Calculated properties

B3LYP-D4/C-PCM with no outer waters run on [Co(HPO₄)(H₂O)₅]⁰(aq), octahedral, quartet, ligand bound by 1 phosphoryl O, protonated at phosphoryl O; ligand, in any protonation state: phosphate (remark: a structure keeps a stray imaginary mode) finished: highest vibrational wavenumber in the harmonic approximation = 3830 1/cm
B3LYP-D4/C-PCM with no outer waters run on aqueous [Sn(HPO4)(OH)4(H2O)]²⁻, octahedral, singlet, ligand bound by 1 phosphoryl O, protonated at phosphoryl O; ligand, in any protonation state: phosphate finished: highest vibrational wavenumber in the harmonic approximation = 3799 1/cm
B3LYP-D4/C-PCM with no outer waters run on aqueous [RuF6]³⁻, octahedral, doublet finished: highest vibrational wavenumber in the harmonic approximation = 474 1/cm
B3LYP-D4/C-PCM with no outer waters run on aqueous [Ru(NO3)(H2O)5]²⁺, octahedral, doublet, ligand bound by 1 O; ligand, in any protonation state: nitrate finished: highest vibrational wavenumber in the harmonic approximation = 3775 1/cm